Simulation summary

interstitial F in a-InGaZnO4 cooled at a rate of 270 K ps⁻¹, site occupied as fluoride at defect charge -1, F shared by two Ga cations 1.97 and 2.03 Å away, electron chemical potential at the CBM, ½F2 reference state
functional: DD-PBE0
remark: a learned potential made the glass; not checked against measurements; one site in one model
energy required to form the defect in charge state -1: -3.92 eV